Calculated properties

| Crystal | Symmetry | Functional | Result |
|---|---|---|---|
| KGd(CO3)2 | C2/c | r2SCAN+U ΔSCF | Ce³⁺ Stokes shift 0.32 eV |
| Fe6GeSb3 | P63/m | r2SCAN | calculated density 7.49 g/cm³; energy relative to the most stable decomposition products 140 meV per atom; cohesive energy of the solid 3.85 eV/atom; D(E_F) 0.57 per eV per atom |
| GaHfTaN₄ | No. 74 | r2SCAN | net spin moment 0.00 Bohr magnetons per atom |
| Rb₃W₂O₈ | No. 2 | r2SCAN | E_f -2.22 eV/atom |